DFT results

Cl2F2KMn (#123) by HSE03 -> electronic density of states near the Fermi level (within about 0.2 eV) 0.113 states/eV per atom, spin polarisation in the vicinity of the Fermi level 100 %, maximum site-projected spin moment 3.751 Bohr magnetons
P2Se (#11), (001) biaxial strain, ε = -0.75% by r2SCAN+D3(BJ) -> first-shell Se bond distance (max.) 2.308 Å, out-of-plane strain ε⊥ for the (001) orientation 0.349 %
ordered Ge0.25Si0.75 (#148) by MS-B86bl -> electronic density of states near the Fermi level (within about 0.2 eV) 0.072 states/eV per atom
NbPd2 (#71) by r2SCAN -> lowest ω_opt(Γ) (< 0 if imaginary) 133.6 cm-1, λep 0.394, electronic mean free path at T = 300 K 8.046 nm